Au$_{5}$RuLa$_{6}$ (Immm)
functional: r2SCAN
volume: 25.9 Å³ per atom

AlIn$_{2}$Ag$_{4}$ (Cm)
functional: r2SCAN
volume: 18.9 Å³ per atom